{"formula": "aqueous [Bi(H3SiO4)(OH)(H2O)5]⁺ ion", "case": "distorted pentagonal bipyramidal, singlet, ligand bound by 1 O, protonated at O ×3; ligand, in any protonation state: silicate", "xc": "ωB97M-V/SMD//B3LYP-D4 with no outer waters", "Wiberg bond order of the Bi–O bond to the ligand": 0.51, "Wiberg index for the bismuth–hydroxide bond": 0.67, "minimum Bi–water Wiberg bond order": 0.10, "max. WBI(Bi–OH2)": 0.24}